DFT results

Task: estimate the r2SCAN+D3(BJ) result for AgCd2InSe2S2 [Fmm2, No. 42].
Answer: CBM effective mass 0.11 m_e

Q: What does r²SCAN give for RbKPdBr2Cl2 [P2/m]?
A: The CBM effective mass is 0.93 m_e.

Task: estimate the HSE06 result for stannite Cu2HgGeTe4.
Answer: CBM effective mass 0.05 m_e

Q: What does r2SCAN+D3(BJ) give for MgTa2O6 [Amm2] (remark: doubtful)?
A: The CBM effective mass is 1.52 m_e.

Q: What does LDA give for NaAgCdSiTe4 [I-4]?
A: The CBM effective mass is 0.11 m_e.

Task: estimate the PBEsol result for half-Heusler TiCoSb [F-43m, No. 216] (ε_biax = +1.5% in the (001) plane) (remark: doubtful).
Answer: CBM effective mass 2.20 m_e

Q: What does AK13 give for AgLiCdSiS4 [I-4, No. 82]?
A: The CBM effective mass is 0.44 m_e.

Task: estimate the r²SCAN result for MgPbP2 [I-42d, No. 122].
Answer: CBM effective mass 0.10 m_e